DFT results

1. Mg₄Pt₄ZnIn₃ (P4̄3m): r2SCAN (remark: doubtful) alloy formation enthalpy from the F4̄3m parent compounds MgPtIn and MgPtZn 13.79 meV per atom